Formula, Symmetry, Theory, Result
Ba2V(BO3)2, C2/m, r2SCAN+U, Curie–Weiss θ -6.8 K
CoFeSb4O12, Cmmm, r2SCAN+U, dNN(Sb–O) 1.98 Å; dNN(Co–O) 2.05 Å; dNN(Fe–O) 2.07 Å